Calculated properties

## hydroxylated (101) face of α-cristobalite SiO$_{2}$ with 4.9 OH nm⁻² present as single silanols, band of the bend of OH bonded to Hf and Si (one mode per cell) at the reacting site after the step Si-O-H* + HfCl4 → Si-O-HfCl3* + HCl (earlier: SiCl4 binds at O-H and loses Cl as HCl, then H2O replaces the grafted group's Cl with OH, releasing HCl (three times)), 1.6 nm² per periodic cell
r²SCAN+rVV10 results
remark: such values missed their lab check in r2SCAN+rVV10; the product may have lower forms
harmonic frequency ω: 1093 1/cm